β-Si₃N₄, Sb-on-N substitution, charge +1, spin 1/2, on the N site with 3 Si at a mean 1.74 Å, about Cs symmetry, nucleus: N with 3 Si at 1.72 to 1.76 Å, 2.87 Å from the atom with the most spin, mean of 2 alike
functional: PBEsol on HSE06 geometries
remark: this charge is never the stable one
isotropic ¹⁴N hyperfine coupling a: 11.1 MHz
axial ¹⁴N hyperfine coupling b (A∥ = a + 2b): 2.79 MHz
quadrupole coupling eQVzz/h of ¹⁴N: -2.26 MHz
net spin on the atom (in its Voronoi cell): 0.056 electrons

Pca2_1 HfO₂ (010) slab in vacuum (6 cation layers), bare slab, in-plane cell relaxed, areas taken before relaxation, polar axis [001]
functional: HSE06 on r2SCAN+rVV10 geometries
remark: not checked against measurements; the k-mesh can miss a band edge
electron affinity (from the bulk band edge, mean of both faces): 2.52 eV

amorphous SiO2 with 4.1 OH per nm², etch step (*O)3SiF + PF5(g) → (*O)2SiF2 + *OPF4 (PF5 breaking the Si-O back bond), at the Si that starts bonded to F at 1.56, O at 1.61, O at 1.62 and O at 1.63 Å, whose 1.61 Å bond breaks, 1.45 nm² cell
functional: HSE06-D3(BJ)//r2SCAN+rVV10 with a ωB97M-V cluster correction
remark: r2SCAN+rVV10 missed its lab check on barriers; one patch of a glass that a learned potential made; one site of one small amorphous model; the surface is metastable, as it has a lower form
activation barrier (from the adsorbed state): 1.29 eV
transition-state energy (relative to the separated reactants): 0.59 eV
reverse barrier: 0.74 eV
overall barrier (largest rise from any state to a later one): 1.29 eV

Si(100)-(2×1) with two H atoms per dimer, one at each end, surface Si atom (bonded to 3 Si, and to Al of the adsorbate; level with the adsorbate-free surface's top heavy atom) beside the adsorbed product of the step Si-H* + AlMe2(OiPr) → Si-AlMe(OiPr)* + CH4, adsorbed at a surface density of 0.85 × 10¹⁴ per cm²
functional: r2SCAN ΔSCF on r2SCAN+rVV10 geometries
remark: its lab check passed, but had no case like this; the product may have lower forms
core-level Si 2p3/2 binding energy (from the vacuum level of the adsorbate-free surface, calibrated to one measured line): 103.69 eV
core-level Si 2p3/2 binding-energy shift (relative to the substrate's own line): -0.16 eV
initial-state part of the Si 2p3/2 shift (relative to the substrate's own line): -0.25 eV
final-state (screening) part of the Si 2p3/2 shift (relative to the substrate's own line): 0.09 eV